Computed values

compound; case; functional; remark; result
dissociation RuF5* → RuF4* + F* on the mixed Ru/Si-terminated RuSi(110) surface (CsCl structure) precovered with 7.2 CH3 per nm²; periodic surface cell of 0.97 square nanometres; optB88-vdW//rev-vdW-DF2; "the same calculation in rev-vdW-DF2 missed its lab check on clean surfaces' barriers; the saddle has no imaginary mode on a rigid slab; the surface itself rearranges; the layer rearranges into a higher form than its reference, and a lower one may exist; the saddle is mainly another motion than the bond's breaking"; "TS energy vs. gas-phase reactant -2.44 eV; change in apparent activation energy relative to the clean surface, both measured from the gas phase 1.34 eV"
the reaction MoH2Cp2* → MoH2(cyclo[CCHCHCHCH])(Cp)* + H* on Si-terminated tetragonal MoSi2(112) precovered with 6.1 Cl per nm²; 1.65 nm² cell; r²SCAN+rVV10//rev-vdW-DF2; "the same calculation in rev-vdW-DF2 missed its lab check on clean surfaces' barriers; the surface itself rearranges; the layer rearranges into a higher form than its reference, and a lower one may exist; the search may have missed a lower arrangement of the layer; may include a further rebuilding of the surface"; TS energy vs. gas-phase reactant 0.88 eV
the reaction SiH3Cl* → SiH3* + Cl* on Si-terminated NbSi2(10-12) precovered with 3.9 N(CH3)2 per nm²; 1.53 nm² cell; RPBE//rev-vdW-DF2; "the layer rearranges into a higher form than its reference, and a lower one may exist; any barrier to entering the layer is left out; only an estimate, as no saddle converged"; TS energy vs. gas-phase reactant 1.25 eV
reaction Ir(acac)(CO)2* → Ir(acac)(CO)* + CO* on Ir(111) precovered with 2.5 acac per nm²; 1.61 nm² cell, acac: acetylacetonate; RPBE//rev-vdW-DF2; the top lies below the separated reactants or products; "TS energy vs. gas-phase reactant 1.46 eV; change in apparent activation energy relative to the clean surface, both measured from the gas phase 1.64 eV"
the reaction Ti(CH3)2Cp2* → Ti(cyclo[CCHCHCHCH])(CH3)2(Cp)* + H* on Si-terminated C54-TiSi2(111) precovered with 13.2 H per nm²; 1.82 nm² cell; RPBE//rev-vdW-DF2; "the layer has a lower arrangement that the search missed; the surface itself rearranges; counts from the reactant's rearranged layer; the top may be too high, as its layer is in a higher form than the reactant's; the search may have missed a lower arrangement of the layer; may include a further rebuilding of the surface"; "TS energy vs. gas-phase reactant 2.50 eV; change in apparent activation energy relative to the clean surface, both measured from the gas phase 0.55 eV"
reaction N2H4* → 2 NH2* on Ru(0001) precovered with 1.9 (MeCp) per nm²; periodic surface cell of 1.59 square nanometres; rev-vdW-DF2; "this method missed its lab check on clean surfaces' barriers; any barrier to entering the layer is left out"; TS energy vs. gas-phase reactant -0.83 eV
reaction AlH3(N(CH3)3)* → AlH2(N(CH3)3)* + H* on Al-terminated γ-TiAl(110) precovered with 3.7 N(CH3)2 per nm²; periodic surface cell of 1.37 square nanometres; rev-vdW-DF2; "this method missed its lab check on clean surfaces' barriers; the layer rearranges into a higher form than its reference, and a lower one may exist"; "TS energy vs. gas-phase reactant -1.27 eV; change in apparent activation energy relative to the clean surface, both measured from the gas phase 0.41 eV"
Al(CH3)2Cl* → Al(CH3)2* + Cl* on Al-precovered Al/Sc-terminated Al3Sc(111) (16.4 Al/nm²); periodic surface cell of 1.16 square nanometres; optB88-vdW//rev-vdW-DF2; "the same calculation in rev-vdW-DF2 missed its lab check on clean surfaces' barriers; the surface itself rearranges"; TS energy vs. gas-phase reactant -1.16 eV
the reaction Rh(acac)3* → Rh(acac)2* + acac* on Rh(111) precovered with 1.3 acac per nm²; 1.57 nm² cell, acac: acetylacetonate; r²SCAN+rVV10//rev-vdW-DF2; "the same calculation in rev-vdW-DF2 missed its lab check on clean surfaces' barriers; the energy of spin polarization is rev-vdW-DF2's; any barrier to entering the layer is left out; DFT didn't follow the whole path; the slab's lower magnetic state isn't used; further bonds break past the saddle"; TS energy vs. gas-phase reactant -0.44 eV
loss of one Cl atom from adsorbed SiHCl3 to the Si/Ti-terminated Ti5Si3(0001) surface, leaving SiHCl2* and Cl*; -; r²SCAN+rVV10//rev-vdW-DF2; "the same calculation in rev-vdW-DF2 missed its lab check; the saddle has no imaginary mode on a rigid slab; run without spin, with rev-vdW-DF2's change with spin added; the program warned about an electronic state; the barrier may be too low, as DFT didn't follow the whole path; it probably has a faster way to split"; TS energy vs. gas-phase reactant -2.57 eV
Si3H8(ads) → SiH3SiH2(ads) + SiH3(ads) on Si-terminated WSi2(112) (tetragonal phase) precovered with 14.5×10¹⁴ F atoms/cm²; periodic surface cell of 1.24 square nanometres; r²SCAN+rVV10//rev-vdW-DF2; "the same calculation in rev-vdW-DF2 missed its lab check on clean surfaces' barriers; the layer has a lower arrangement that the search missed; the surface itself rearranges; counts from the reactant's rearranged layer; may include a further rebuilding of the surface; a lower path may have been missed; only an estimate, as no saddle converged"; TS energy vs. gas-phase reactant 2.10 eV
the reaction SiCl2F2* → SiClF2* + Cl* on Si-terminated ZrSi2(021) (axes c < a < b); -; RPBE//rev-vdW-DF2; DFT didn't follow the whole path; TS energy vs. gas-phase reactant 0.76 eV
*N2H4 → *NH2NH + *H on C6H6*-precovered Mo(321), 1.2 C6H6* nm⁻²; periodic surface cell of 1.67 square nanometres; r²SCAN+rVV10//rev-vdW-DF2; "the same calculation in rev-vdW-DF2 missed its lab check on clean surfaces' barriers; any barrier to entering the layer is left out"; TS energy vs. gas-phase reactant -1.32 eV
the reaction Al(N(CH3)2)3* → Al(N(CH3)2)2* + N(CH3)2* on Al-terminated θ-CuAl2(001) precovered with 3.3 (Cp) per nm²; 1.83 nm² cell; RPBE//rev-vdW-DF2; "the surface itself rearranges; the layer rearranges into a higher form than its reference, and a lower one may exist; the search may have missed a lower arrangement of the layer"; TS energy vs. gas-phase reactant 2.92 eV
decomposition of surface-bound SiH2Cl2 to surface-bound SiHCl2 and H on Si-terminated MnP-type RhSi(011) (b < a < c) bearing a F precoverage of 10.1 per nm²; periodic surface cell of 1.58 square nanometres; RPBE//rev-vdW-DF2; "the layer has a lower arrangement that the search missed; the surface itself rearranges; counts from the reactant's rearranged layer; may include a further rebuilding of the surface; any barrier to entering the layer is left out"; TS energy vs. gas-phase reactant 0.87 eV
reaction SiH2I2* → SiH2I* + I* on Si-terminated Mo3Si(110) precovered with 5.9 I per nm²; periodic surface cell of 1.35 square nanometres; r²SCAN+rVV10//rev-vdW-DF2; "the same calculation in rev-vdW-DF2 missed its lab check on clean surfaces' barriers; any barrier to entering the layer is left out; only an estimate, as no saddle converged"; TS energy vs. gas-phase reactant 1.50 eV